Calculated properties

| Crystal | Space group | Case | Method | Remark | Result |
|---|---|---|---|---|---|
| uncovered (110) face of molybdenum | - | intact adsorbed Hf(OEt)4, coverage 0.65 per nm² | r²SCAN on r²SCAN+rVV10 geometries | - | work function after adsorption 3.60 eV |
| hydroxylated α-cristobalite SiO2(101) (single silanols, 4.9 OH/nm²) | - | band of the skeletal bend at C bonded to three C and Hf (mixed with the skeletal bend at Hf bonded to six C and two O; skeletal bend at CH bonded to two C and Hf; the lower in wavenumber of 2 such; one mode per cell) at the reacting site after the step O-H* + Hf(MeCp)2Me(OMe) → O-Hf(MeCp)Me(OMe)* + MeCpH, 1.6 nm² cell | DFT-PBEsol | not checked against measurements; the product may have lower forms; rough, from few k-points | in-plane IR intensity per cell (x + y) 1.8 km/mol |
| HfZrO4 (HZO) | Pc | complex of an yttrium dopant on a zirconium site and an aluminum dopant on a hafnium site (Y_Zr–Al_Hf), polar orthorhombic phase, Hf and Zr in alternate (001) planes, charge -1, spin 1/2, about C1 symmetry, nucleus: Hf with 7 O at 2.02 to 2.37 Å, 2.37 Å from the atom with the most spin | r²SCAN on HSE06 geometries | this charge is never the stable one; the isotropic part lacks core polarization | isotropic hyperfine coupling constant of ¹⁷⁷Hf -12.5 MHz; ¹⁷⁷Hf dipolar HFC A_dip (A∥ = A_iso + 2A_dip) -0.36 MHz |
| polar orthorhombic Hf0.5Zr0.5O2 (space group 29) with cation-site Mg at 6.25% and compensating O vacancies on 3.12% of the O sublattice | - | (111) film at -2% biaxial strain, one quasi-random Hf15Zr15Mg2O62 cell, single domain, axis 1 the long one and 3 along the polarization as counted from fluorite | DFT-r2SCAN | not checked against measurements | C44 77 GPa; C55 78 GPa; C66 98 GPa |
| wurtzite GaN | P63mc | Cd on Ga's site next to a vacancy of Ga, net spin 3 μB at charge -1 and 2 μB at charge -2 | DD-r²SCAN | the spin is unsure; the pair isn't bound at some charges; such barriers missed their lab check, and real ones can be far lower | Marcus barrier for electron capture in charge state -1 0.52 eV; Marcus barrier for hole capture in charge state -2 0.85 eV |
| monoclinic zirconia | P2_1/c | carbon interstitial defect (C_i), net spin 1 μB at charge +3 and 0 μB at charge +2, in a metastable form at charge +2 | r²SCAN + one-dimensional multiphonon theory with HSE06 coupling | one charge is never the lowest (negative U); other routes probably dominate; near or past the s-wave limit, so it only shows fast capture; such values missed their lab check badly, and real capture can be far faster | electron-capture cross section of the +3 charge state at room temperature, direct multiphonon process 2.3e-14 cm² |
| reaction Ti(NH2)Cp2* → TiCp2* + NH2* on N/Ti-terminated TiN(100) | - | - | RPBE//rev-vdW-DF2 | - | barrier height from the adsorbed reactant to the transition state 1.49 eV |
| amorphous SiBCN network in which 8% of the atoms are hydrogen (simulation cell Si28B24N54C8H10) | - | reaction Si-C + CH3OH → Si-OCH3 + H-C of one molecule with one Si-C bond, at one 1.93 Å bond picked for a low transition state, with the attacked Si bonded to 3 N and 1 C, and the leaving C to 2 B and 2 Si at angles of 95°, 112° and 129° to the bond | rev-vdW-DF2 on r²SCAN+rVV10 geometries | not checked against measurements; the glass is a bond-switching model; this glass's gap and easiest reactions may be those of defects | E(pre-reaction complex) − E(empty glass) − E(free molecule) -0.16 eV |
| adsorbate-free Si(001)-(2×1) strained biaxially by +1.5% in the surface plane | - | reaction SiH2Cl2(g) → SiHCl2* + H* (dissociative adsorption) at the two atoms of one dimer (bare Si and bare Si), 2.44 nm² cell | transition-state theory on r²SCAN+rVV10 | this method missed its lab check on barriers | log10 of the rate constant in s⁻¹ from the adsorbed state at 800 °C 10.7; log10 of the rate constant in s⁻¹ from the adsorbed state at 1000 °C 10.9 |
| adsorbed RuH(PF3)2 on the mixed Ru/Si-terminated (110) surface of CsCl-type RuSi with a precoverage of 12.3 Si atoms per nm² | - | 0.97 nm² cell | rev-vdW-DF2 | the surface itself rearranges | net Bader charge of the adsorbate -0.66 e; adsorbate-induced work function change 0.30 eV; upper end of the adsorbate's harmonic vibrational spectrum 1695 cm-1 |
| Al8SbAs7 | F-43m | boron dopant on an antimony site (B_Sb), an ordered alloy | r²SCAN with HSE06 band edges | - | ZPL (e⁻ capture at q = -1) 0.93 eV |
| the aqueous reaction S(O)2(OH)(OOH) + GeH2(OH)(GeH3) → H2SO4 + GeH2(OH)(OGeH3) | - | undissociated molecules at 1 mol/L in pure water, no explicit solvent | DLPNO-CCSD(T)/CBS//B3LYP-D4 plus ωB97M-V/SMD solvation | checked against only a few measurements | free-energy change ΔG from reactants to products at 25 °C -397.9 kJ/mol |
| Cu | Fm-3m | cleavage through a sheet of Mg on Cu sites in the (100) plane, 3.92 Mg per nm² or 1 per 4 primitive cells of the plane, neutral cell, cut between atomic planes 1.79 Å apart | DFT-r2SCAN | - | tensile stress across the cleavage plane when rigidly opened by 2.2 Å 4.61 GPa |
| amorphous indium gallium zinc oxide with an atomic ratio of In:Ga:Zn = 3:1:1 | - | O atom (bonded to 2 In and 2 Zn; 3.20 Å from the defect) at interstitial H (charge -1; as a hydroxyl; nearest metals Zn at 2.5 Å, In at 2.6 Å, In at 2.6 Å, Ga at 2.6 Å and In at 2.9 Å) | HSE06 on r²SCAN geometries | such values missed their lab check; a learned potential made the glass; metals trap two of the electrons, and in HSE06 such forms are almost never as stable as charge +1; includes a lasting rearrangement of the glass | nuclear quadrupole coupling constant C_Q of ¹⁷O 2.79 MHz |
| A-lanthanum oxide | - | bismuth dopant on a lanthanum site (Bi_La), net spin 0 μB at charge +2 and 1 μB at charge +1 | DD-r²SCAN | one charge is never the lowest (negative U); the host also self-traps holes; such values missed their lab check | classical (Franck-Condon) emission energy for radiative hole capture at charge +1 0.27 eV; vertical hole photoionization energy of the defect in charge state +2 3.98 eV |
| solid Cr(C12H15N)(CO)3 (C12H15N has SMILES C=CCN1CC(C)c2ccccc21) | - | molecular crystal, space group P21/c, 4 formula units per primitive cell | r²SCAN+rVV10//rev-vdW-DF2 | the same calculation in rev-vdW-DF2 missed its lab check on differences between like compounds; a free molecule wasn't fully relaxed | sublimation energy at 0 K without ZPE 131.7 kJ/mol; sublimation enthalpy at 298 K, estimated as the static lattice energy magnitude minus 2RT 126.8 kJ/mol |